First-principles data

compound	symmetry	system	functional	density of states within about 0.4 eV of the Fermi level [states/eV per atom]
zirconium palladium telluride (Zr$_2$Pd$_3$Te$_{10}$)	#2	neutral Pd monovacancy (V$_{\mathrm{Pd}}$) (site 1 of 2), 30-atom cell	r2SCAN+rVV10	0.424